Simulation summary

| Formula | Symmetry | Case | Theory | Result |
|---|---|---|---|---|
| monoclinic barium bismuth oxide | C2/m | (001) biaxial strain, ε = +0.5% | r²SCAN | longest Bi–X distance (X = first-shell neighbor) 2.309 Å; relative change in the (001) interplanar spacing -0.477 % |
| iron bismuth iodide (FeBiI) | Pmn2_1 | - | GGA-PBEsol | longest Bi–X distance (X = first-shell neighbor) 2.663 Å |
| beta-bismuth(III) fluoride | - | (001) biaxial strain, ε = +1% | GGA-PBEsol | longest Bi–X distance (X = first-shell neighbor) 2.547 Å; relative change in the (001) interplanar spacing -0.865 % |
| Ga5P2Bi3 | Imm2 | (100) biaxial strain, ε = -4.5% | GGA-PBE | longest Bi–X distance (X = first-shell neighbor) 2.716 Å; relative change in the (100) interplanar spacing 3.449 % |
| bismuth ruthenium iron oxide (Bi2RuFeO6) | C2/m | at 4.5 GPa | r²SCAN | longest Bi–X distance (X = first-shell neighbor) 2.190 Å; volume change -3.116 % |
| MnBiS2Cl | C2/m | (001) biaxial strain, ε = +3% | GGA-PBEsol | longest Bi–X distance (X = first-shell neighbor) 2.973 Å; relative change in the (001) interplanar spacing -2.182 % |
| orthorhombic bismuth nickel oxide | Pnma | - | DFT-LDA | longest Bi–X distance (X = first-shell neighbor) 2.564 Å |
| kyawthuite (bismuth antimonate) | - | (001) biaxial strain, ε = +1% | GGA-PBEsol | longest Bi–X distance (X = first-shell neighbor) 2.312 Å; relative change in the (001) interplanar spacing -1.091 % |